Computed values

Within RPBE//rev-vdW-DF2, the reaction HfH(cyclo[CCHCHCHCH])(NH)* → Hf(cyclo[CCHCHCHCH])(NH)* + H* on Hf/N-terminated HfN(100) (remark: this method puts whole depositions too far uphill) is found to have an energy of reaction with all species adsorbed separately of 0.79 eV.
The ligand transfer F* + AlCl2(CH3) → Cl* + AlFCl(CH3), which hands Cl to a top La atom (originally bonded to 9 F) on LaF3(0001) (1.33 nm² cell) was studied in r2SCAN+rVV10 (remark: not checked against measurements; other bonds change too), where its E_rxn, isolated reactants to isolated products equals -0.34 eV, its reaction energy from the separated reactants to the adsorbed products, before desorption equals -2.74 eV and its product desorption energy equals 2.40 eV.
The etch step (*O)3SiF + HCl(g) + NH3(g) → (*O)2SiClF + *OH + NH3(g) (HCl breaking the Si-O back bond, with NH3 as the proton's relay) on hydroxylated α-cristobalite SiO2(101) (4.9 OH/nm², single silanols) (1.63 nm² cell) was studied in HSE06-D3(BJ)//r2SCAN+rVV10 with a CCSD(T) cluster correction (remark: not checked against measurements), where its E(separated products) − E(separated reactants) equals 0.82 eV.
Within r2SCAN+rVV10//rev-vdW-DF2, the elementary step Co(CH2CHCH2)(CO)3* + O* → Co(CO)3* + CH2CHCH2O* on Co(0001) (remark: this method puts whole depositions too far uphill; a ligand is bound by another atom than usual; its magnetic state may differ from rev-vdW-DF2's) is found to have an energy of reaction with all species adsorbed separately of -0.04 eV.
the decomposition of surface-bound CHC(O)CHC(O)O to surface-bound CC(O)CHC(O)O and hydrogen adatom on Rh(100) was studied in optB88-vdW//rev-vdW-DF2 (remark: not checked against measurements), where its energy of reaction with all species adsorbed separately equals 0.04 eV.
ring opening of adsorbed cyclo[C(CH)CCCCH(O)] to CHC(C)CH(O)CC* on Ir(100) was studied in rev-vdW-DF2 (remark: not checked against measurements), where its energy of reaction with all species adsorbed separately equals -0.21 eV.
Within optB88-vdW//rev-vdW-DF2, the decomposition of surface-bound NH2NH to surface-bound NHNH and hydrogen adatom on Pt(111) (remark: not checked against measurements) is found to have an energy of reaction with all species adsorbed separately of 0.43 eV.
SiBr2I* dissociation to SiBr2* and I* on Mo/Si-terminated t-MoSi2(110) was studied in RPBE//rev-vdW-DF2 (remark: not checked against measurements), where its energy of reaction with all species adsorbed separately equals -0.20 eV.